First-principles data

hybrid DFT (HSE06) run on Ge vacancy near the SiO₂/Ge(001) interface, 3.4 Å into the Ge from interface 1, at a site bonded to 4 Ge (remark: one site in one model; this method missed its lab check) finished: A_iso(73Ge) of the atom with the highest spin population, q = -1 = -291.7 MHz